Crystal  Symmetry  System  Functional  Ionization potential (IP) [eV]
Cu₂ZnBr₄ (101) surface  I4̄2m  film thickness 10.0 Å  LDA  5.58
SrLaNiO4  I4mm  (100) surface, 3.8 Å film  r²SCAN  4.05
BaSrMgAs2  Cmc21  (010) surface, 17.3 Å film  HSE06  3.00
RbMgIrCl6  P312  (11-20) surface, 6.3 Å film  HSEsol+SOC  7.18